Computed values

crystal; symmetry; case; method; conduction-band deformation potential [eV]
rhombohedral ordered Ga0.5Al0.5Sb; R3m, rhombohedral; -; strained cells' levels (r2SCAN, without spin-orbit coupling); 5.2
monoclinic Cd2Mg2Te3Se; C2, monoclinic; -; strained cells' levels (r2SCAN, without spin-orbit coupling); 3.6
tetragonal AgInTe2 (silver indium telluride); I-42d, tetragonal; temperature: 600, bands: hse06, carriers: electrons, doping: 19; strained cells' levels (r2SCAN, without spin-orbit coupling); 5.3
orthorhombic MgCd2Sb6 (magnesium cadmium antimonide); F222, orthorhombic; temperature: 600, bands: hse06, carriers: electrons, doping: 19; strained cells' levels (r2SCAN, without spin-orbit coupling); 2.9
HgAs2; P43212; -; strained cells' levels (r2SCAN, without spin-orbit coupling); 1.1
alpha-SnO; P4/nmm, tetragonal; temperature: 900, bands: hse06, carriers: electrons, doping: 19; strained cells' levels (r2SCAN, without spin-orbit coupling); 3.7
InTlS2-III; -; temperature: 600, bands: hse06, carriers: electrons, doping: 19; strained cells' levels (r2SCAN, without spin-orbit coupling); 1.4
orthorhombic BiRhSe (bismuth rhodium selenide); Pbca, orthorhombic; temperature: 600, bands: hse06, carriers: electrons, doping: 19; strained cells' levels (r2SCAN, without spin-orbit coupling); 3.3